ordered W0.5Mo0.5C (Pmm2, No. 25), substitutional B impurity at the C site (next to 4 Mo and 2 W), B doping level: 25% by DFT-PBEsol => density of states within about 0.4 eV of the Fermi level 0.353 states/eV per atom
AgLi2Sn2 (I4_1/amd, No. 141) by PBE+D3 => density of states within about 0.2 eV of the Fermi level 0.239 states/eV per atom
O2Ti-II(100) surface (Pbcn, No. 60), film 4.5 angstroms in thickness by DFT (LDA) => surface energy 1.57 J/m2 [measured: O2Ti (rutile, P42/mnm): mean surface energy 2.2 J/m² (anhydrous surface)]
SeTeW, neutral Te vacancy in a sheet, 36-atom cell, chemical potentials of the pure elements by DFT-PBEsol => formation energy 1.86 eV
ordered Sn0.5Si0.5O2(100) surface (P-42_1m, No. 113), film 9.1 angstroms in thickness by HSE06+D3(BJ)-ATM => ionization potential 8.65 eV
TiSnSi8C10 (R3m) by GFN1-xTB (tight binding) => bulk modulus 195 GPa
orthorhombic IrSi(100) surface, film 8.3 angstroms in thickness by DFT-PBEsol => surface energy 2.85 J/m2
ordered Cd0.25Zn0.75O(11-20) surface (P3m1, No. 156), film 6.6 angstroms in thickness by DFT-PBEsol => ionization potential 5.97 eV
C5Hf8N (C222, No. 21) by DFT-PBE => volume 14.1 Å³/atom
Ga2SeS (P3m1), Zn substituting for Ga (site 4 of 8), 12.5% Zn by PBEsol+D3(BJ)+U (remark: doubtful) => net spin moment of the cell 0.079 μB, largest spin moment on one atom 0.016 μB
In3Ga3S2Se4 (Cm), sheet, 1 layer by PBE+D3 => ionization potential 5.91 eV
C11b NbSi2 (I4/mmm, No. 139) by DFT-r2SCAN => density of states within about 0.2 eV of the Fermi level 0.285 states/eV per atom, mean Fermi velocity 7.329 10⁵ m/s